Calculated properties

| formula | symmetry | case | method | remark | surface energy per unit area [J m-2] |
|---|---|---|---|---|---|
| Ni$_2$Th$_4$C$_5$ (111) surface | Pmmm, No. 47 | ISPIN = 1 | r²SCAN | - | 1.07 |
| GaZnPt$_2$ (331) surface | Fm$\bar{3}$m, No. 225 | - | r2SCAN+rVV10 | - | 1.32 |
| PdNa$_2$Se$_2$ (011) surface | Cmc2$_1$, No. 36 | - | r2SCAN+rVV10 | may be polar | 0.57 |
| CuFeO3 | R-3 | (2-1-13) surface | r2SCAN+U | - | 1.41 |
| LaNi4Pt | Cmmm | (110) surface | r²SCAN | - | 1.91 |
| Zn$_4$MgSe$_5$ (11$\bar{2}$1) surface | P3m1, No. 156 | - | r²SCAN | - | 0.46 |
| CoAl6 | Cmcm | (101) surface, no spin | PBEsol | - | 1.03 |
| WZnN$_2$ (0001) surface | P6$_3$/mmc, No. 194 | - | r²SCAN | - | 1.51 |
| Zr4FePt | I422 | (321) surface | r²SCAN | - | 1.86 |
| PbSc2Te4 | C2/m | (20-1) surface | r2SCAN+rVV10 | - | 0.36 |
| CdErCsTe$_3$ (010) surface | Cmcm, No. 63 | - | r2SCAN+rVV10 | may be polar | 0.64 |
| SrMo$_2$O$_{12}$As$_2$ (010) surface | P2$_1$/c, No. 14 | - | r²SCAN | - | 0.36 |
| barium cuprate (001) surface | Cmcm, No. 63 | - | r²SCAN | - | 0.76 |
| Zn$_2$CdCaO$_4$ (114) surface | I$\bar{4}$2m, No. 121 | - | r²SCAN | - | 1.09 |
| AlSmSrO$_4$ (100) surface | I4mm, No. 107 | - | r²SCAN | - | 1.43 |
| chalcopyrite zinc tin antimonide (102) surface | - | - | r²SCAN | - | 0.56 |
| SnMgCu$_2$Te$_4$ (001) surface | I$\bar{4}$2m, No. 121 | - | r²SCAN | may be polar | 0.74 |
| Zr6AlO | R-3 | (21-31) surface | r²SCAN | - | 1.74 |
| Hf4Os3Ir | Im-3m | (321) surface | r²SCAN | - | 2.57 |
| Mg$_5$Se$_4$S (105) surface | Immm, No. 71 | - | r²SCAN | - | 0.40 |
| In$_2$Sc$_4$O$_9$ (01$\bar{1}$3) surface | P$\bar{3}$c1, No. 165 | - | r²SCAN | - | 1.52 |
| Nd2IrAg | P21/m | (10-1) surface | PBEsol | - | 0.95 |
| Ti$_6$ON$_2$ (102) surface | P4$_2$/mnm, No. 136 | - | r²SCAN | - | 2.59 |
| GaNd$_2$Se (010) surface | Cmcm, No. 63 | - | r2SCAN+rVV10 | - | 0.71 |